Calculated properties

| Compound | Functional | Remark | log10 kf(200 °C) in s⁻¹ | log10 kf(300 °C) in s⁻¹ | log10 kf(400 °C) in s⁻¹ |
|---|---|---|---|---|---|
| the reaction Ru(C2H5)Cp(CO)2* → Ru(C2H5)Cp(CO)* + CO* on Ru(10-11) | harmonic transition-state theory on r²SCAN+rVV10//rev-vdW-DF2 | the same calculation in rev-vdW-DF2 missed its lab check on barriers; the saddle is mainly another motion than the bond's breaking | 7.9 | 8.8 | 9.5 |